| crystal | symmetry | theory | result |
|---|---|---|---|
| Sc-Ni-In compound Sc3Ni2In3 | P-62m | r²SCAN | theoretical band gap 0.00 eV |
| dysprosium gallium telluride Dy3GaTe2 | Immm | Boltzmann equation in r²SCAN | Wigner coherence term as a fraction of the total lattice thermal conductivity at 300 K (r2SCAN, Boltzmann transport) 2.00 %; mean relative phonon linewidth at 300 K (r2SCAN) 0.8 % |
| Ag2SiO3 | P212121 | G0W0 with the Bethe-Salpeter equation (from r²SCAN) | theoretical optical energy gap from BSE on top of G0W0 2.06 eV; lowest direct exciton energy (G0W0+BSE) 2.06 eV; theoretical binding energy of the exciton associated with the optical gap 0.28 eV |
| Hf-W compound HfW7 | P4/mmm | isotropic Eliashberg theory in r²SCAN | Tc (isotropic Migdal–Eliashberg) 0.0 K |